Computed values

When a (11$\bar{2}$0) slab of Be$_2$HgZnTe$_4$ [P3m1, no. 156] (film thickness 4.2 Å) is calculated with HSE06, the mean nearest-neighbour distance is 2.459 angstrom, the z$_{max}$ − z$_{min}$ of the slab's atomic positions is 3.130 angstrom and the shortest interatomic distance is 2.347 angstrom.
When a (110) surface slab of Pd$_5$Sn (film thickness ~9 Å, {111}-oriented with respect to the parent cubic axes, Pt in place of the outermost Pd) is calculated with PBEsol, the mean nearest-neighbour distance is 2.731 angstrom, the vertical distance between the top and bottom atoms is 6.961 angstrom and the distance from a substituted site to the nearest host atom in the film is 2.749 angstrom.
We ran r2SCAN on a (001) slab of monoclinic NiCo$_2$Se$_4$ [C2/m, no. 12] (film thickness 15.8 Å) and found that its mean nearest-neighbour distance is 2.320 angstrom, its z$_{max}$ − z$_{min}$ of the slab's atomic positions is 15.30 angstrom and its shortest interatomic distance is 2.218 angstrom.
When a (010) slab of Ti$_2$TaMo$_6$ [C2/m, no. 12] (film thickness 6.6 Å) is calculated with r2SCAN, the mean nearest-neighbour distance is 2.680 angstrom, the z$_{max}$ − z$_{min}$ of the slab's atomic positions is 4.353 angstrom and the shortest interatomic distance is 2.667 angstrom.
When a (101) surface slab of Nb$_2$Pt (ca. 12 Å thick, outermost niobium exchanged for hafnium) is calculated with PBEsol, the mean nearest-neighbour distance is 2.650 angstrom, the vertical distance between the top and bottom atoms is 10.66 angstrom and the distance from a substituted site to the nearest host atom in the film is 2.626 angstrom.
When a (100) surface slab of Sc$_5$HfN$_4$ (~13 Å thick, indexed on the ordered crystal's axes, outermost Sc replaced by Bi) is calculated with PBEsol, the mean nearest-neighbour distance is 2.223 angstrom, the vertical distance between the top and bottom atoms is 13.95 angstrom and the distance from a substituted site to the nearest host atom in the film is 2.139 angstrom.
When a (110) slab of Rb$_4$HfTe$_4$ [I$\bar{4}$2m, no. 121] (film thickness 10.5 Å) is calculated with HSE06, the mean nearest-neighbour distance is 3.131 angstrom, the z$_{max}$ − z$_{min}$ of the slab's atomic positions is 9.703 angstrom and the shortest interatomic distance is 2.673 angstrom.
We ran PBEsol on a (100) slab of CaMnFeGe$_2$ [I$\bar{4}$m2, no. 119] (film thickness 7.7 Å) and found that its mean nearest-neighbour distance is 2.470 angstrom, its z$_{max}$ − z$_{min}$ of the slab's atomic positions is 6.130 angstrom and its shortest interatomic distance is 2.323 angstrom.
When a (11$\bar{2}$0) surface slab of Zr$_4$CSb$_2$As (ca. 7 Å thick, outermost antimony exchanged for bismuth) is calculated with PBEsol, the mean nearest-neighbour distance is 2.520 angstrom, the vertical distance between the top and bottom atoms is 6.280 angstrom and the distance from a substituted site to the nearest host atom in the film is 2.930 angstrom.
When a (100) slab of Cu$_8$Se [I4/mmm, no. 139] (film thickness 11.7 Å) is calculated with r2SCAN, the mean nearest-neighbour distance is 2.449 angstrom, the z$_{max}$ − z$_{min}$ of the slab's atomic positions is 11.77 angstrom and the shortest interatomic distance is 2.354 angstrom.
We ran r2SCAN on a (010) slab of Sr$_3$In$_4$Al$_2$ [C2/m, no. 12] (film thickness 4.9 Å) and found that its mean nearest-neighbour distance is 2.992 angstrom, its z$_{max}$ − z$_{min}$ of the slab's atomic positions is 3.706 angstrom and its shortest interatomic distance is 2.788 angstrom.
We ran r2SCAN on a (10$\bar{1}$0) slab of MgScGa [P$\bar{6}$2m, no. 189] (film thickness 12.0 Å) and found that its mean nearest-neighbour distance is 2.745 angstrom, its z$_{max}$ − z$_{min}$ of the slab's atomic positions is 10.76 angstrom and its shortest interatomic distance is 2.652 angstrom.
When a (11$\bar{2}$0) slab of Ti$_3$CoS$_6$ [R$\bar{3}$, no. 148] (film thickness 8.6 Å) is calculated with r2SCAN (remark: doubtful), the mean nearest-neighbour distance is 2.337 angstrom, the z$_{max}$ − z$_{min}$ of the slab's atomic positions is 8.521 angstrom and the shortest interatomic distance is 2.289 angstrom.
We ran r2SCAN on a (110) slab of MgTaRu$_2$ [Fm$\bar{3}$m, no. 225] (film thickness 6.6 Å) and found that its mean nearest-neighbour distance is 2.620 angstrom, its z$_{max}$ − z$_{min}$ of the slab's atomic positions is 5.162 angstrom and its shortest interatomic distance is 2.561 angstrom.
When the (11-20) surface of HfZr2NbN4 [R3m] (6.4 Å film) is calculated with r2SCAN, the mean nearest-neighbour distance is 2.118 angstrom, the z$_{max}$ − z$_{min}$ of the slab's atomic positions is 4.951 angstrom and the shortest interatomic distance is 2.055 angstrom.
We ran r2SCAN on the (110) surface of MoNi2Zn [P4/mmm] (5.6 Å film) and found that its mean nearest-neighbour distance is 2.493 angstrom, its z$_{max}$ − z$_{min}$ of the slab's atomic positions is 3.966 angstrom and its shortest interatomic distance is 2.437 angstrom.
We ran r2SCAN on a (11$\bar{2}$0) slab of WC-type ZrSe (film thickness 15.9 Å) and found that its mean nearest-neighbour distance is 2.722 angstrom, its z$_{max}$ − z$_{min}$ of the slab's atomic positions is 14.77 angstrom and its shortest interatomic distance is 2.672 angstrom.
We ran r2SCAN on a (11$\bar{2}$0) slab of LaYS$_2$ [R$\bar{3}$m, no. 166] (film thickness 5.9 Å) and found that its mean nearest-neighbour distance is 2.740 angstrom, its z$_{max}$ − z$_{min}$ of the slab's atomic positions is 4.061 angstrom and its shortest interatomic distance is 2.633 angstrom.
We ran PBEsol on a (11$\bar{2}$0) slab of Na$_3$SmBr$_6$ [R$\bar{3}$, no. 148] (film thickness 7.4 Å) and found that its mean nearest-neighbour distance is 2.825 angstrom, its z$_{max}$ − z$_{min}$ of the slab's atomic positions is 5.513 angstrom and its shortest interatomic distance is 2.788 angstrom.
We ran r²SCAN+D3(BJ) on a 2D form of ZrTi$_2$Sn$_2$S$_{10}$ [C2/m, no. 12] (2-layer stack) and found that its mean nearest-neighbour distance is 2.462 angstrom, its vertical distance between the top and bottom atoms is 8.913 angstrom and its average layer-to-layer distance is 5.880 angstrom.
We ran PBEsol on a (010) surface slab of CaZr$_5$N$_6$ (film thickness ~15 Å, {110}-oriented with respect to the parent cubic axes, C in place of the outermost N) and found that its mean nearest-neighbour distance is 2.243 angstrom, its vertical distance between the top and bottom atoms is 13.17 angstrom and its distance from a substituted site to the nearest host atom in the film is 2.224 angstrom.
When a (100) slab of Pt$_5$Ag [Cmmm, no. 65] (film thickness 7.9 Å) is calculated with r2SCAN, the mean nearest-neighbour distance is 2.719 angstrom, the z$_{max}$ − z$_{min}$ of the slab's atomic positions is 6.550 angstrom and the shortest interatomic distance is 2.679 angstrom.
When the (010) surface of MgHg4STe4 [Imm2] (9.1 Å film) is calculated with r2SCAN, the mean nearest-neighbour distance is 2.678 angstrom, the z$_{max}$ − z$_{min}$ of the slab's atomic positions is 7.979 angstrom and the shortest interatomic distance is 2.442 angstrom.
When the (100) surface of W3Mo [P4/nmm] (4.7 Å film) is calculated with r2SCAN, the mean nearest-neighbour distance is 2.577 angstrom, the z$_{max}$ − z$_{min}$ of the slab's atomic positions is 3.038 angstrom and the shortest interatomic distance is 2.307 angstrom.
We ran r2SCAN on a (110) slab of V$_5$Mo$_4$Rh [P4/mmm, no. 123] (film thickness 8.6 Å) and found that its mean nearest-neighbour distance is 2.544 angstrom, its z$_{max}$ − z$_{min}$ of the slab's atomic positions is 6.481 angstrom and its shortest interatomic distance is 2.446 angstrom.
When a (100) slab of WRuNi$_2$ [I$\bar{4}$m2, no. 119] (film thickness 7.4 Å) is calculated with r2SCAN, the mean nearest-neighbour distance is 2.492 angstrom, the z$_{max}$ − z$_{min}$ of the slab's atomic positions is 5.642 angstrom and the shortest interatomic distance is 2.448 angstrom.
When a (110) slab of PtPdCu$_2$ [Fm$\bar{3}$m, no. 225] (film thickness 4.2 Å) is calculated with r2SCAN, the mean nearest-neighbour distance is 2.551 angstrom, the z$_{max}$ − z$_{min}$ of the slab's atomic positions is 2.222 angstrom and the shortest interatomic distance is 2.537 angstrom.
We ran r2SCAN on a (110) slab of Ca$_2$LaCu [P4mm, no. 99] (film thickness 7.6 Å) and found that its mean nearest-neighbour distance is 3.178 angstrom, its z$_{max}$ − z$_{min}$ of the slab's atomic positions is 5.445 angstrom and its shortest interatomic distance is 2.916 angstrom.
We ran r2SCAN on a (110) slab of Ti$_2$Ag$_5$ [I4/mmm, no. 139] (film thickness 4.1 Å) and found that its mean nearest-neighbour distance is 2.782 angstrom, its z$_{max}$ − z$_{min}$ of the slab's atomic positions is 2.018 angstrom and its shortest interatomic distance is 2.677 angstrom.
When a (010) slab of Al$_2$B$_3$As$_3$Sb$_2$ [Imm2, no. 44] (film thickness 5.6 Å) is calculated with r2SCAN, the mean nearest-neighbour distance is 2.194 angstrom, the z$_{max}$ − z$_{min}$ of the slab's atomic positions is 4.410 angstrom and the shortest interatomic distance is 1.683 angstrom.
We ran r2SCAN on a (10$\bar{1}$0) slab of HfN [P6$_3$/mmc, no. 194] (film thickness 10.8 Å) and found that its mean nearest-neighbour distance is 2.223 angstrom, its z$_{max}$ − z$_{min}$ of the slab's atomic positions is 9.543 angstrom and its shortest interatomic distance is 2.177 angstrom.
We ran r2SCAN on a (110) slab of MoReS$_2$Te$_2$ [Imm2, no. 44] (film thickness 15.0 Å) and found that its mean nearest-neighbour distance is 2.477 angstrom, its z$_{max}$ − z$_{min}$ of the slab's atomic positions is 14.48 angstrom and its shortest interatomic distance is 2.281 angstrom.